Relaxed structures from a DFT study of these cases:
- solid Yb(C11H21Si2)3 (C11H21Si2 has SMILES C[Si](C)(C)c1cc[c-]([Si](C)(C)C)c1); molecular crystal
- gaseous Yb(C11H21Si2)3 (C11H21Si2 has SMILES C[Si](C)(C)c1cc[c-]([Si](C)(C)C)c1)

They can include metastable forms, forms that only their symmetry keeps from distorting, and reference structures, such as a clean host or a free molecule. Many lattices were held, and may come from another functional.

The crystal (Yb(C11H21Si2)3), relaxed in rev-vdW-DF2 with the lattice free:
{"group": "P2_1/c", "cell": {"a": 17.212, "b": 13.459, "c": 18.773, "beta": 112.32}, "sites": [["C", "4e", 0.0405, 0.7104, 0.8931], ["C", "4e", 0.0493, 0.6635, 0.2594], ["C", "4e", 0.0575, 0.1449, 0.7743], ["C", "4e", 0.0999, 0.1953, 0.4646], ["C", "4e", 0.1009, 0.0703, 0.175], ["C", "4e", 0.1091, 0.1708, 0.2008], ["C", "4e", 0.1128, 0.6747, 0.6073], ["C", "4e", 0.1137, 0.5259, 0.4848], ["C", "4e", 0.1378, 0.5016, 0.8441], ["C", "4e", 0.1441, 0.5023, 0.05], ["C", "4e", 0.1659, 0.045, 0.1491], ["C", "4e", 0.1726, 0.5774, 0.8134], ["C", "4e", 0.1804, 0.2097, 0.1877], ["C", "4e", 0.1996, 0.0301, 0.4167], ["C", "4e", 0.2149, 0.1338, 0.1569], ["C", "4e", 0.2576, 0.5956, 0.8654], ["C", "4e", 0.2702, 0.0538, 0.7842], ["C", "4e", 0.2717, 0.5296, 0.9284], ["C", "4e", 0.2778, 0.6928, 0.4219], ["C", "4e", 0.2828, 0.5941, 0.6095], ["C", "4e", 0.2839, 0.1132, 0.9486], ["C", "4e", 0.2841, 0.1458, 0.5688], ["C", "4e", 0.3168, 0.738, 0.2795], ["C", "4e", 0.346, 0.2398, 0.3557], ["C", "4e", 0.3692, 0.163, 0.4132], ["C", "4e", 0.3725, 0.2055, 0.2968], ["C", "4e", 0.4071, 0.0845, 0.3886], ["C", "4e", 0.4089, 0.6163, 0.1564], ["C", "4e", 0.4092, 0.1092, 0.3149], ["C", "4e", 0.4343, 0.6909, 0.9397], ["C", "4e", 0.4407, 0.0728, 0.9148], ["C", "4e", 0.4608, 0.1185, 0.176], ["C", "4e", 0.4994, 0.0746, 0.7266], ["H", "4e", 0.002, 0.6574, 0.9105], ["H", "4e", 0.0087, 0.1211, 0.7954], ["H", "4e", 0.0195, 0.6437, 0.198], ["H", "4e", 0.0367, 0.1636, 0.4345], ["H", "4e", 0.045, 0.5289, 0.468], ["H", "4e", 0.0467, 0.6567, 0.5962], ["H", "4e", 0.0518, 0.0196, 0.1758], ["H", "4e", 0.055, 0.7266, 0.4336], ["H", "4e", 0.0668, 0.5942, 0.2932], ["H", "4e", 0.0712, 0.081, 0.7442], ["H", "4e", 0.0738, 0.0265, 0.318], ["H", "4e", 0.0846, 0.536, 0.0115], ["H", "4e", 0.0986, 0.2371, 0.5148], ["H", "4e", 0.0995, 0.673, 0.8989], ["H", "4e", 0.1079, 0.7035, 0.2672], ["H", "4e", 0.1115, 0.2488, 0.4254], ["H", "4e", 0.1126, 0.7363, 0.5684], ["H", "4e", 0.1146, 0.1613, 0.825], ["H", "4e", 0.1299, 0.5752, 0.4456], ["H", "4e", 0.1307, 0.0506, 0.9757], ["H", "4e", 0.1337, 0.0308, 0.5995], ["H", "4e", 0.1401, 0.6167, 0.7596], ["H", "4e", 0.1422, 0.7028, 0.6666], ["H", "4e", 0.1905, 0.5626, 0.072], ["H", "4e", 0.2034, 0.2143, 0.6994], ["H", "4e", 0.2038, 0.0758, 0.758], ["H", "4e", 0.2155, 0.6661, 0.3834], ["H", "4e", 0.2267, 0.1582, 0.9358], ["H", "4e", 0.2523, 0.7196, 0.2404], ["H", "4e", 0.2672, 0.0352, 0.9534], ["H", "4e", 0.2689, 0.1414, 0.1404], ["H", "4e", 0.2712, 0.7246, 0.4734], ["H", "4e", 0.2717, 0.5258, 0.2988], ["H", "4e", 0.2768, 0.1636, 0.6232], ["H", "4e", 0.2912, 0.6712, 0.5941], ["H", "4e", 0.2978, 0.061, 0.7402], ["H", "4e", 0.3037, 0.2144, 0.5484], ["H", "4e", 0.3097, 0.5446, 0.578], ["H", "4e", 0.3199, 0.5845, 0.6714], ["H", "4e", 0.3202, 0.6281, 0.4405], ["H", "4e", 0.3295, 0.1365, 0.0054], ["H", "4e", 0.3304, 0.5247, 0.9787], ["H", "4e", 0.3353, 0.091, 0.582], ["H", "4e", 0.3436, 0.711, 0.7492], ["H", "4e", 0.3536, 0.6687, 0.2901], ["H", "4e", 0.3558, 0.595, 0.1724], ["H", "4e", 0.3604, 0.166, 0.4676], ["H", "4e", 0.3657, 0.2471, 0.2449], ["H", "4e", 0.3955, 0.589, 0.0975], ["H", "4e", 0.4004, 0.0894, 0.1353], ["H", "4e", 0.4112, 0.6982, 0.1546], ["H", "4e", 0.4322, 0.0168, 0.4209], ["H", "4e", 0.4403, 0.5066, 0.429], ["H", "4e", 0.4409, 0.6708, 0.9987], ["H", "4e", 0.4417, 0.0913, 0.7368], ["H", "4e", 0.4482, 0.6116, 0.7277], ["H", "4e", 0.4565, 0.2002, 0.177], ["H", "4e", 0.4661, 0.6332, 0.9191], ["H", "4e", 0.4698, 0.7395, 0.4441], ["H", "4e", 0.4725, 0.081, 0.874], ["H", "4e", 0.479, 0.1123, 0.9681], ["H", "4e", 0.491, 0.5994, 0.3469], ["H", "4e", 0.4922, 0.1089, 0.6712], ["Si", "4e", 0.0202, 0.2446, 0.208], ["Si", "4e", 0.1693, 0.5641, 0.5887], ["Si", "4e", 0.1819, 0.0948, 0.4979], ["Si", "4e", 0.3216, 0.7109, 0.8742], ["Si", "4e", 0.3314, 0.1264, 0.8739], ["Si", "4e", 0.4876, 0.0644, 0.2751], ["Yb", "4e", 0.2475, 0.0833, 0.2994]]}

A free molecule (33 C, 63 H, 6 Si and 1 Yb atoms), relaxed in rev-vdW-DF2:
103
pbc="F F F"
H -3.167 -0.035 -5.014
H -1.558 0.002 -4.264
H -2.661 1.388 -4.082
H -5.728 -0.143 -3.315
H -5.624 -0.335 -1.545
H -5.165 1.208 -2.297
H -4.047 -2.652 -3.592
H -3.778 -2.853 -1.848
H -2.391 -2.786 -2.965
H -5.157 0.144 4.13
H -5.322 -0.249 2.398
H -4.812 1.381 2.893
H -2.269 0.364 5.396
H -2.221 1.795 4.349
H -0.888 0.618 4.307
H -3.373 -2.295 4.382
H -1.827 -2.462 3.525
H -3.364 -2.665 2.645
H -0.012 4.589 3.846
H -0.98 3.237 3.223
H -0.464 4.547 2.129
H 2.963 4.875 3.335
H 2.578 4.994 1.598
H 3.776 3.808 2.16
H 1.826 2.446 5.008
H 2.967 1.561 3.978
H 1.288 0.997 4.131
H -0.572 4.34 -4.14
H -0.751 4.429 -2.376
H -1.457 3.065 -3.28
H 2.451 4.571 -4.114
H 3.422 3.544 -3.026
H 2.364 4.8 -2.346
H 0.457 0.799 -4.446
H 1.161 2.105 -5.422
H 2.215 1.08 -4.427
H 0.185 -2.823 4.366
H 0.533 -1.081 4.274
H 1.59 -2.154 5.219
H 4.328 -1.595 2.035
H 4.267 -1.788 3.799
H 3.526 -0.363 3.044
H 3.015 -4.548 3.727
H 3.181 -4.495 1.952
H 1.603 -4.863 2.684
H 4.038 -1.857 -2.464
H 3.136 -0.687 -3.459
H 3.744 -2.189 -4.183
H 2.83 -4.711 -1.981
H 2.459 -4.895 -3.716
H 1.17 -5.08 -2.498
H 0.859 -2.726 -5.197
H 0.144 -1.349 -4.332
H -0.476 -2.995 -4.058
H -2.002 2.199 -1.303
H -1.801 2.322 1.363
H 3 0.563 1.084
H 2.798 0.461 -1.582
H -0.908 -2.719 1.509
H -1.092 -2.83 -1.158
H -2.895 -1.753 0.289
H -0.075 3.393 -0.134
H 2.971 -1.64 -0.146
C -2.609 0.288 -4.12
C -5.134 0.114 -2.423
C -3.386 -2.367 -2.756
C -4.719 0.309 3.132
C -1.979 0.721 4.394
C -2.855 -2.085 3.431
C -0.153 3.92 2.981
C 2.819 4.291 2.411
C 1.921 1.894 4.059
C -0.588 3.737 -3.218
C 2.448 4.045 -3.145
C 1.233 1.577 -4.456
C 0.994 -2.079 4.294
C 3.694 -1.443 2.924
C 2.512 -4.25 2.793
C 3.296 -1.759 -3.272
C 2.075 -4.509 -2.758
C 0.436 -2.404 -4.23
C -2.146 1.365 -0.618
C -2.04 1.43 0.786
C 2.302 1.139 0.479
C 2.195 1.085 -0.925
C -0.11 -2.482 0.808
C -0.206 -2.54 -0.596
C -2.617 -0.7 0.22
C 0.696 2.622 -0.163
C 1.921 -1.922 -0.062
C -2.496 0.024 -1
C -2.319 0.132 1.336
C 1.353 2.093 0.985
C 1.175 2.004 -1.352
C 1.222 -2.078 1.169
C 1.062 -2.176 -1.168
Si -3.355 -0.492 -2.58
Si -2.916 -0.237 3.072
Si 1.453 3.007 2.615
Si 1.036 2.8 -3.041
Si 2.085 -2.414 2.796
Si 1.697 -2.665 -2.86
Yb -0.001 0 -0.01

A free molecule (33 C, 63 H, 6 Si and 1 Yb atoms), relaxed in rev-vdW-DF2:
103
pbc="F F F"
H -2.832 1.468 -4.112
H -3.039 -0.04 -5.023
H -1.512 0.279 -4.172
H -5.71 -0.121 -3.333
H -5.619 -0.371 -1.57
H -5.185 1.206 -2.264
H -3.992 -2.596 -3.641
H -3.715 -2.827 -1.902
H -2.332 -2.713 -3.021
H -5.161 0.171 4.132
H -5.327 -0.216 2.399
H -4.805 1.408 2.897
H -2.272 0.368 5.401
H -2.209 1.8 4.355
H -0.887 0.611 4.314
H -3.381 -2.649 2.639
H -3.402 -2.282 4.376
H -1.85 -2.457 3.532
H 0.026 4.59 3.854
H -0.953 3.242 3.243
H -0.434 4.543 2.14
H 2.615 4.974 1.611
H 3.805 3.778 2.171
H 3.001 4.85 3.348
H 1.294 0.984 4.138
H 1.847 2.426 5.017
H 2.978 1.532 3.984
H -1.435 2.985 -3.311
H -0.564 4.276 -4.162
H -0.768 4.365 -2.401
H 2.451 4.557 -4.118
H 3.425 3.576 -2.991
H 2.323 4.819 -2.358
H 0.669 0.651 -4.347
H 1.079 2.018 -5.407
H 2.355 1.2 -4.484
H 0.165 -2.834 4.362
H 0.531 -1.096 4.276
H 1.576 -2.182 5.218
H 4.316 -1.628 2.032
H 4.261 -1.837 3.795
H 3.526 -0.4 3.056
H 2.984 -4.583 3.718
H 3.15 -4.525 1.943
H 1.57 -4.883 2.675
H 3.982 -1.806 -2.509
H 3.044 -0.657 -3.498
H 3.671 -2.151 -4.222
H 2.858 -4.681 -2.025
H 2.435 -4.875 -3.747
H 1.19 -5.086 -2.487
H 0.809 -2.59 -5.206
H -0.094 -1.429 -4.209
H -0.458 -3.166 -4.106
H -1.977 2.227 -1.285
H -1.781 2.332 1.383
H 3.003 0.537 1.101
H 2.807 0.433 -1.566
H -0.928 -2.712 1.517
H -1.124 -2.817 -1.15
H -2.911 -1.725 0.282
H -0.043 3.393 -0.13
H 2.954 -1.668 -0.152
C -2.604 0.391 -4.106
C -5.13 0.118 -2.427
C -3.334 -2.317 -2.802
C -4.72 0.336 3.134
C -1.978 0.724 4.4
C -2.875 -2.072 3.431
C -0.123 3.918 2.993
C 2.851 4.269 2.423
C 1.935 1.874 4.067
C -0.582 3.674 -3.239
C 2.442 4.051 -3.139
C 1.309 1.541 -4.439
C 0.982 -2.099 4.292
C 3.686 -1.48 2.924
C 2.483 -4.277 2.785
C 3.227 -1.724 -3.308
C 2.074 -4.495 -2.777
C 0.356 -2.432 -4.213
C -2.13 1.391 -0.605
C -2.027 1.446 0.8
C 2.312 1.118 0.493
C 2.209 1.063 -0.911
C -0.13 -2.482 0.814
C -0.234 -2.537 -0.59
C -2.623 -0.675 0.22
C 0.721 2.615 -0.156
C 1.902 -1.94 -0.064
C -2.491 0.056 -0.995
C -2.319 0.147 1.342
C 1.37 2.082 0.994
C 1.198 1.991 -1.343
C 1.207 -2.092 1.17
C 1.035 -2.183 -1.167
Si -3.338 -0.446 -2.588
Si -2.921 -0.224 3.075
Si 1.476 2.995 2.625
Si 1.059 2.773 -3.038
Si 2.07 -2.438 2.794
Si 1.654 -2.66 -2.869
Yb 0 0 0
